Computed values

We ran r2SCAN+rVV10 on ordered CdSe1.5S0.5 (Pm) and found that its formation energy is -0.42 eV/atom.

We ran r2SCAN meta-GGA on BaSrAgInP2H2 (Pmna) and found that its formation energy is -0.67 eV/atom.

We ran r2SCAN meta-GGA on Y4BS3 (Pm-3m) and found that its formation energy is -1.84 eV/atom.

We ran r2SCAN+rVV10 on PbThN2 (R-3m) and found that its formation energy is -0.85 eV/atom.